Calculated properties

formula	system	method	remark	¹⁷O C_Q [MHz]
amorphous InGaZnO4 quenched at 3 K/ps	O atom (bonded to 2 In and 1 Ga; 3.07 Å from the defect) at interstitial H (charge -1; as H on metal; nearest metals Ga at 1.7 Å, Zn at 1.9 Å, Ga at 2.4 Å, Ga at 2.6 Å and Ga at 3.2 Å)	HSE06 on r²SCAN geometries	such values missed their lab check; a learned potential made the glass; usually not the lowest form at this charge	5.61
amorphous Ga-Zn oxide (Ga:Zn = 1:5)	O atom (bonded to 1 Ga and 3 Zn; 3.12 Å from the defect) at interstitial H (charge -1; as H on metal; nearest metals Zn at 1.6 Å, Zn at 1.7 Å, Zn at 2.2 Å, Zn at 2.8 Å and Zn at 3.2 Å)	HSE06 on r²SCAN geometries	such values missed their lab check; a learned potential made the glass; usually not the lowest form at this charge; includes a lasting rearrangement of the glass	1.46
amorphous In-Ga oxide (In:Ga = 1:2)	O atom (bonded to 1 In and 2 Ga; 2.98 Å from the defect) at an O vacancy holding one H (charge +1; as H on metal; the missing O was bonded to 1 In and 2 Ga; nearest metals Ga at 1.9 Å, Ga at 2.0 Å, In at 2.3 Å, In at 3.3 Å and Ga at 3.5 Å)	LAK on r²SCAN geometries	such values missed their lab check; a learned potential made the glass	4.15
amorphous In-Ga-Zn oxide (In:Ga:Zn = 2:1:1)	O atom (bonded to 1 In, 1 Ga and 2 Zn at 1.83 to 2.19 Å), defect-free, quenched sample 4	LAK on r²SCAN geometries	such values missed their lab check; a learned potential made the glass	-0.78